Relaxed structures from a DFT study of P on Si's site next to interstitial H in SiC (F-43m); 3C polytype

They can include metastable forms, forms that only their symmetry keeps from distorting, and reference structures, such as a clean host or a free molecule. Many lattices were held, and may come from another functional. Learned potentials proposed many of the starting structures, and made any amorphous part.

A supercell with the defect (45 C, 1 H, 1 P and 44 Si atoms), relaxed in r2SCAN:
91
Lattice="6.535 6.535 -4.3567 -6.535 4.3567 -6.535 -6.535 4.3567 6.535" pbc="T T T"
C -1.088 9.81 -9.806
Si -2.184 10.89 -8.715
C -1.087 7.623 -7.625
C -3.277 9.79 -7.627
C 1.084 9.807 -7.625
Si -6.516 4.356 -6.518
Si -4.364 6.52 -6.543
Si 0.003 6.536 -6.532
Si -2.18 8.709 -6.538
Si 2.164 8.714 -6.533
Si -4.359 10.887 -6.54
Si -0.004 10.891 -6.535
C -3.279 7.62 -5.458
C -5.447 9.789 -5.458
C -1.094 9.796 -5.451
C -3.275 11.977 -5.452
C -5.436 5.443 -5.436
C -1.087 5.44 -5.441
C 1.083 7.629 -5.438
C -5.442 14.16 -5.443
Si -4.345 4.345 -4.353
Si 0.02 4.373 -4.358
Si -6.535 6.533 -4.353
Si -2.18 6.532 -4.362
Si 2.189 6.542 -4.366
Si -4.358 8.709 -4.359
Si -6.537 10.887 -4.362
Si -2.181 10.889 -4.37
Si -0.003 8.722 -4.348
Si -4.347 13.067 -4.348
C -7.632 5.445 -3.268
C -3.26 5.441 -3.267
C 1.099 5.456 -3.27
C -5.446 7.621 -3.267
C -1.095 7.62 -3.274
C 3.27 7.629 -3.269
C -7.623 9.802 -3.267
C -3.27 9.801 -3.269
C 1.078 9.82 -3.252
C -5.451 11.977 -3.275
C -1.059 3.292 -3.238
Si 2.172 4.349 -2.193
Si -2.18 4.372 -2.16
Si -8.718 6.534 -2.177
Si -4.356 6.531 -2.178
Si 0 6.539 -2.182
Si -6.536 8.712 -2.177
Si -2.181 8.702 -2.18
Si 2.169 8.722 -2.181
Si -8.708 10.892 -2.177
Si -4.369 10.889 -2.18
Si -6.533 13.07 -2.181
C -1.06 1.119 -1.065
C 1.04 3.216 -1.141
C -3.269 3.27 -1.086
C -5.444 5.444 -1.095
C -1.091 5.453 -1.082
C -7.625 7.625 -1.093
C -3.273 7.62 -1.089
C 1.093 7.621 -1.092
C -9.792 9.8 -1.081
C -5.451 9.799 -1.088
C -1.089 9.755 -1.089
C -3.317 11.981 -1.088
Si -2.181 2.196 0.016
Si -0.012 4.348 -0.009
Si -4.368 4.358 0.008
Si -6.534 6.534 -0.013
Si -2.182 6.541 0.005
Si -8.708 8.701 0.012
Si -4.347 8.724 0
Si 0.002 8.703 0
Si -2.146 10.924 -0.048
C -7.624 5.445 1.04
C -1.09 3.274 1.097
C -3.273 5.447 1.095
C -9.786 7.611 1.107
C -5.443 7.627 1.09
C -1.088 7.623 1.093
C -3.252 9.821 1.079
Si -6.583 4.39 2.211
Si -2.18 4.362 2.184
Si -8.68 6.485 2.212
Si -4.34 6.555 2.178
Si -2.173 8.727 2.169
C -3.273 3.273 3.267
H -7.604 5.466 3.288
C -5.422 5.477 3.297
C -3.256 7.633 3.265
P -6.593 6.477 4.298
Si -4.34 4.356 4.375

A supercell with the defect (45 C, 1 H, 1 P and 44 Si atoms), relaxed in HSE06:
91
Lattice="6.535 6.535 -4.3567 -6.535 4.3567 -6.535 -6.535 4.3567 6.535" pbc="T T T"
C -1.089 9.81 -9.806
Si -2.184 10.89 -8.715
C -1.087 7.623 -7.625
C -3.278 9.789 -7.627
C 1.084 9.807 -7.625
Si -6.516 4.357 -6.518
Si -4.364 6.52 -6.544
Si 0.003 6.536 -6.532
Si -2.18 8.709 -6.539
Si 2.164 8.714 -6.533
Si -4.359 10.887 -6.54
Si -0.005 10.891 -6.535
C -3.279 7.62 -5.458
C -5.447 9.789 -5.458
C -1.094 9.796 -5.452
C -3.275 11.977 -5.452
C -5.437 5.443 -5.436
C -1.087 5.44 -5.441
C 1.083 7.629 -5.437
C -5.442 14.16 -5.442
Si -4.345 4.345 -4.353
Si 0.02 4.373 -4.358
Si -6.535 6.533 -4.353
Si -2.18 6.532 -4.362
Si 2.189 6.542 -4.366
Si -4.358 8.71 -4.359
Si -6.537 10.886 -4.362
Si -2.181 10.889 -4.369
Si -0.003 8.722 -4.347
Si -4.347 13.067 -4.348
C -7.632 5.445 -3.268
C -3.26 5.441 -3.268
C 1.099 5.456 -3.27
C -5.446 7.621 -3.267
C -1.095 7.62 -3.274
C 3.271 7.629 -3.269
C -7.623 9.802 -3.267
C -3.27 9.801 -3.269
C 1.078 9.82 -3.251
C -5.451 11.977 -3.276
C -1.058 3.289 -3.237
Si 2.171 4.348 -2.193
Si -2.179 4.372 -2.16
Si -8.718 6.535 -2.177
Si -4.356 6.531 -2.178
Si 0 6.539 -2.182
Si -6.536 8.712 -2.177
Si -2.181 8.702 -2.18
Si 2.17 8.722 -2.181
Si -8.708 10.892 -2.178
Si -4.369 10.889 -2.18
Si -6.534 13.07 -2.181
C -1.059 1.12 -1.067
C 1.038 3.214 -1.143
C -3.269 3.27 -1.086
C -5.444 5.445 -1.095
C -1.091 5.453 -1.082
C -7.625 7.625 -1.093
C -3.273 7.62 -1.089
C 1.093 7.62 -1.092
C -9.792 9.8 -1.081
C -5.451 9.799 -1.088
C -1.089 9.756 -1.088
C -3.316 11.981 -1.087
Si -2.18 2.196 0.016
Si -0.012 4.347 -0.01
Si -4.368 4.357 0.008
Si -6.534 6.535 -0.012
Si -2.182 6.541 0.005
Si -8.709 8.701 0.012
Si -4.347 8.725 0
Si 0.002 8.703 0
Si -2.146 10.925 -0.047
C -7.623 5.446 1.04
C -1.09 3.274 1.097
C -3.273 5.447 1.095
C -9.786 7.611 1.107
C -5.442 7.628 1.09
C -1.088 7.622 1.093
C -3.251 9.821 1.079
Si -6.582 4.39 2.211
Si -2.18 4.362 2.184
Si -8.68 6.486 2.212
Si -4.341 6.555 2.178
Si -2.173 8.727 2.169
C -3.273 3.273 3.267
H -7.602 5.467 3.289
C -5.424 5.478 3.299
C -3.256 7.633 3.265
P -6.592 6.478 4.299
Si -4.341 4.356 4.375

A supercell with the defect (45 C, 1 H, 1 P and 44 Si atoms), relaxed in PBEsol:
91
Lattice="6.535 6.535 -4.3567 -6.535 4.3567 -6.535 -6.535 4.3567 6.535" pbc="T T T"
C -1.089 9.81 -9.806
Si -2.184 10.89 -8.715
C -1.087 7.624 -7.625
C -3.278 9.789 -7.626
C 1.084 9.807 -7.625
Si -6.517 4.357 -6.519
Si -4.365 6.52 -6.545
Si 0.003 6.536 -6.532
Si -2.179 8.709 -6.538
Si 2.164 8.715 -6.533
Si -4.359 10.887 -6.54
Si -0.005 10.892 -6.535
C -3.28 7.62 -5.459
C -5.447 9.788 -5.459
C -1.094 9.796 -5.451
C -3.275 11.977 -5.452
C -5.436 5.444 -5.436
C -1.087 5.44 -5.441
C 1.083 7.629 -5.437
C -5.442 14.16 -5.442
Si -4.345 4.346 -4.353
Si 0.02 4.373 -4.357
Si -6.535 6.533 -4.353
Si -2.181 6.532 -4.363
Si 2.189 6.542 -4.365
Si -4.358 8.709 -4.359
Si -6.537 10.886 -4.362
Si -2.181 10.889 -4.369
Si -0.003 8.722 -4.347
Si -4.347 13.067 -4.348
C -7.632 5.445 -3.268
C -3.26 5.441 -3.268
C 1.099 5.456 -3.269
C -5.446 7.621 -3.267
C -1.095 7.62 -3.275
C 3.271 7.629 -3.269
C -7.623 9.802 -3.267
C -3.27 9.801 -3.269
C 1.079 9.82 -3.252
C -5.451 11.977 -3.276
C -1.057 3.289 -3.237
Si 2.171 4.348 -2.192
Si -2.179 4.372 -2.161
Si -8.718 6.535 -2.176
Si -4.356 6.531 -2.178
Si -0.001 6.539 -2.182
Si -6.536 8.712 -2.177
Si -2.182 8.702 -2.18
Si 2.17 8.721 -2.181
Si -8.708 10.892 -2.177
Si -4.368 10.889 -2.18
Si -6.533 13.07 -2.182
C -1.058 1.12 -1.068
C 1.037 3.213 -1.145
C -3.269 3.27 -1.087
C -5.444 5.444 -1.095
C -1.091 5.454 -1.081
C -7.625 7.626 -1.093
C -3.273 7.62 -1.088
C 1.093 7.621 -1.093
C -9.791 9.8 -1.081
C -5.45 9.799 -1.088
C -1.089 9.757 -1.088
C -3.315 11.982 -1.087
Si -2.18 2.196 0.016
Si -0.011 4.347 -0.01
Si -4.367 4.357 0.008
Si -6.533 6.535 -0.013
Si -2.182 6.541 0.006
Si -8.708 8.702 0.012
Si -4.348 8.724 0.001
Si 0.003 8.703 0.001
Si -2.15 10.921 -0.043
C -7.623 5.446 1.041
C -1.089 3.275 1.097
C -3.273 5.447 1.095
C -9.786 7.612 1.107
C -5.442 7.628 1.09
C -1.088 7.623 1.094
C -3.252 9.821 1.08
Si -6.578 4.387 2.208
Si -2.18 4.362 2.183
Si -8.683 6.49 2.209
Si -4.341 6.555 2.179
Si -2.173 8.727 2.169
C -3.273 3.273 3.267
H -7.606 5.463 3.286
C -5.424 5.479 3.299
C -3.255 7.633 3.266
P -6.59 6.48 4.301
Si -4.34 4.356 4.375

A supercell with the defect (45 C, 1 H, 1 P and 44 Si atoms), relaxed in RPBE:
91
Lattice="6.535 6.535 -4.3567 -6.535 4.3567 -6.535 -6.535 4.3567 6.535" pbc="T T T"
C -1.089 9.81 -9.806
Si -2.184 10.89 -8.714
C -1.087 7.623 -7.625
C -3.277 9.789 -7.626
C 1.084 9.807 -7.625
Si -6.516 4.356 -6.517
Si -4.364 6.521 -6.544
Si 0.003 6.536 -6.532
Si -2.179 8.709 -6.538
Si 2.164 8.715 -6.533
Si -4.359 10.887 -6.54
Si -0.005 10.892 -6.535
C -3.279 7.621 -5.458
C -5.447 9.789 -5.458
C -1.094 9.796 -5.451
C -3.275 11.977 -5.452
C -5.436 5.444 -5.436
C -1.087 5.44 -5.442
C 1.083 7.629 -5.437
C -5.442 14.16 -5.442
Si -4.345 4.346 -4.353
Si 0.02 4.374 -4.358
Si -6.535 6.533 -4.353
Si -2.181 6.532 -4.363
Si 2.189 6.542 -4.365
Si -4.358 8.71 -4.359
Si -6.537 10.886 -4.362
Si -2.181 10.889 -4.369
Si -0.003 8.722 -4.347
Si -4.347 13.068 -4.348
C -7.632 5.445 -3.268
C -3.261 5.442 -3.268
C 1.099 5.456 -3.269
C -5.446 7.621 -3.267
C -1.095 7.62 -3.275
C 3.27 7.629 -3.269
C -7.623 9.802 -3.267
C -3.27 9.801 -3.269
C 1.078 9.82 -3.251
C -5.451 11.977 -3.276
C -1.059 3.292 -3.239
Si 2.172 4.349 -2.192
Si -2.18 4.373 -2.16
Si -8.718 6.534 -2.177
Si -4.356 6.531 -2.178
Si -0.001 6.539 -2.182
Si -6.536 8.712 -2.177
Si -2.182 8.702 -2.18
Si 2.17 8.722 -2.181
Si -8.708 10.892 -2.178
Si -4.369 10.889 -2.18
Si -6.533 13.07 -2.182
C -1.061 1.118 -1.065
C 1.039 3.215 -1.142
C -3.269 3.269 -1.087
C -5.444 5.444 -1.095
C -1.09 5.454 -1.081
C -7.625 7.626 -1.094
C -3.273 7.62 -1.088
C 1.093 7.621 -1.093
C -9.791 9.8 -1.081
C -5.451 9.799 -1.088
C -1.089 9.755 -1.088
C -3.317 11.981 -1.087
Si -2.181 2.196 0.017
Si -0.011 4.348 -0.01
Si -4.368 4.357 0.008
Si -6.533 6.535 -0.013
Si -2.182 6.541 0.005
Si -8.709 8.702 0.012
Si -4.348 8.724 0.001
Si 0.003 8.702 0.001
Si -2.148 10.922 -0.045
C -7.623 5.446 1.039
C -1.089 3.275 1.097
C -3.273 5.446 1.095
C -9.786 7.611 1.107
C -5.442 7.627 1.09
C -1.088 7.623 1.094
C -3.252 9.821 1.079
Si -6.58 4.388 2.209
Si -2.18 4.362 2.183
Si -8.682 6.488 2.21
Si -4.34 6.555 2.178
Si -2.173 8.727 2.169
C -3.273 3.272 3.267
H -7.605 5.464 3.287
C -5.421 5.476 3.297
C -3.255 7.633 3.266
P -6.591 6.479 4.301
Si -4.34 4.355 4.375
